{"formula": "orthorhombic WPbSi2O8", "sg": "Pmmm", "case": "at 7.5 GPa", "xc": "GGA-PBE", "volume [A^3/atom]": 10.5}
{"formula": "hexagonal Ca2PH", "sg": "P-6m2", "case": "at 6 GPa", "xc": "DFT-LDA", "hole eff. mass (directional harmonic avg.) [m_0]": 1.085}
{"formula": "HgMg2SeTe2", "sg": "I-4m2", "xc": "GGA-PBE", "crystallographic density D_x [g/cm^3]": 4.970, "mean distance to the closest neighbouring atom [Å]": 2.732, "lattice parameter along the a axis [Å]": 4.550, "c-axis lattice parameter [Å]": 18.83, "avg. NN distance at the Mg site (4 neighbors) [Å]": 2.722}
{"formula": "cubic HfO2", "sg": "Fm-3m", "xc": "PBE+U", "hole eff. mass (directional harmonic avg.) [m_0]": 0.716}
{"formula": "α-quartz GeO2", "case": "+2% biaxial strain parallel to (10-10), zero out-of-plane strain", "xc": "GGA-PBE", "energy difference ΔE with respect to the unstrained lattice [meV/atom]": 2.916, "mean in-plane stress σ_∥ (positive = tensile) [GPa]": 1.909}
{"formula": "cubic RuNi2Ge", "sg": "Fm-3m", "xc": "RPBE", "volume [A^3/atom]": 12.9}
{"formula": "cubic SrRu2ZrO6", "sg": "Fm-3m", "xc": "SevenNet-0 (machine-learned potential)", "VRH shear modulus G [GPa]": 23.52, "isotropic Young's modulus in the Voigt–Reuss–Hill (VRH) scheme [GPa]": 67.92, "second-order elastic constant C11 [GPa]": 269.6, "second-order elastic constant C12 [GPa]": 168.0, "second-order elastic constant C44 [GPa]": 13.21}
{"formula": "orthorhombic Hg2SSe", "sg": "Amm2", "case": "fixed Pb2SSe cell", "xc": "rev-vdW-DF2", "mean distance to the closest neighbouring atom [Å]": 2.616, "avg. NN distance at the Hg site (5 neighbors) [Å]": 2.959}
{"formula": "Sc3InN4", "sg": "C2/m", "case": "+1.5% biaxial strain in the (001) plane", "xc": "r²SCAN", "average electron effective mass [m_0]": 0.51}
{"formula": "orthorhombic AuIn4", "sg": "Ccce", "case": "(010) in-plane biaxial strain of -1%", "xc": "WC", "D(E) averaged from about 0.2 eV below to about 0.2 eV above E_F [states/eV per atom]": 0.402}
{"formula": "tetragonal Zn4ZrSb2As2", "sg": "P4/mmm", "case": "(001) in-plane biaxial strain of +1.5%", "xc": "GGA-PBE", "D(E) averaged from about 0.2 eV below to about 0.2 eV above E_F [states/eV per atom]": 0.308, "mean in-plane stress σ_∥ (positive = tensile) [GPa]": 1.502}
{"formula": "monoclinic ScIn2AlO6", "sg": "Cm", "case": "uniaxially strained by +1% along [100]", "xc": "GGA-PBE", "distance from indium to the furthest atom in its first coordination sphere [Å]": 2.310, "avg. transverse strain ε_T [%]": -0.277}
{"formula": "monoclinic Hf3ZrO8", "sg": "C2/m", "case": "-3% biaxial strain parallel to (001), zero out-of-plane strain", "xc": "DFT-LDA", "mean distance to the closest neighbouring atom [Å]": 2.033, "shortest O–X distance (X in the first shell) [Å]": 2.031, "distance from oxygen to the furthest atom in its first coordination sphere [Å]": 2.037}
{"formula": "orthorhombic ZrTa3Si8", "sg": "Amm2", "xc": "GGA-PBE", "volume [A^3/atom]": 15.5}
{"formula": "cubic MoRu", "sg": "Pm-3m", "xc": "vdW-DF-cx", "remark": "doubtful", "formation energy [eV/atom]": 0.36}
{"formula": "cubic HfFe2", "sg": "Fd-3m", "case": "moments aligned ferromagnetically", "xc": "GGA-PBEsol", "lattice parameter along the a axis [Å]": 6.873, "crystallographic density D_x [g/cm^3]": 11.87, "mean distance to the closest neighbouring atom [Å]": 2.570, "expt.": "HfFe2 (C15, Fd-3m): a = 7.028 Å (298 K)"}